Computed values

Q: What does DFT (r2SCAN) give for AlWNb2 in Fm-3m, No. 225?
A: The theoretical Eg is 0.00 eV.

Q: What does DFT-LDA give for MoSi2 in P6222, No. 180 (using the CrSi2 cell parameters)?
A: The theoretical Eg is 0.00 eV.

Task: estimate the DFT-LDA result for Pb2SrCs2Se4 in C2/m, No. 12.
Answer: theoretical Eg 1.02 eV

Q: What does hybrid DFT (HSE06) give for SnCaC4N4S4 in C2, No. 5 (using the CaPbC4N4S4 cell parameters)?
A: The theoretical Eg is 3.51 eV.

Task: estimate the hybrid DFT (HSE06) result for MnMgGe in P4/nmm, No. 129.
Answer: theoretical Eg 0.00 eV

Task: estimate the vdW-DF3-opt2 result for Ir3Ru in Pm-3m, No. 221.
Answer: theoretical Eg 0.00 eV

Task: estimate the hybrid DFT (HSE06) result for AlIn2BN4 in I-4, No. 82 (uniaxial ε_[110] = +2%, ε⊥ = 0).
Answer: theoretical Eg 2.42 eV

Q: What does hybrid DFT (HSE06) give for Zr2Ti in I4/mmm, No. 139?
A: The theoretical Eg is 0.00 eV.

Task: estimate the hybrid DFT (HSE06) result for Co2FeLa in R-3m, No. 166.
Answer: theoretical Eg 0.00 eV

Task: estimate the hybrid DFT (HSE06) result for PdNi2O4 in Cmmm, No. 65 (remark: not the ground state).
Answer: theoretical Eg 2.47 eV

Q: What does SCAN+rVV10 give for ZrSn2S3Se3 in P3m1 (+1.5% uniaxial strain along [11-20], other dimensions held)?
A: The theoretical Eg is 0.79 eV.

Task: estimate the hybrid DFT (HSE06) result for Ca4PAsBr2 in P2/m.
Answer: theoretical Eg 2.22 eV

Task: estimate the CAM-B3LYP result for AuCuSb2Se4 in I-4.
Answer: theoretical Eg 3.00 eV

Task: estimate the r2SCAN+D3(BJ) result for CaC2N2Se2 in C2/c (+3.6% uniaxial strain along [010], other dimensions held).
Answer: theoretical Eg 3.34 eV

Task: estimate the DFT (PBEsol) result for TaW2S4 in C2/m.
Answer: theoretical Eg 0.00 eV

Task: estimate the hybrid DFT (HSE06) result for AgCu3K3Cs in Pmm2, No. 25.
Answer: theoretical Eg 0.00 eV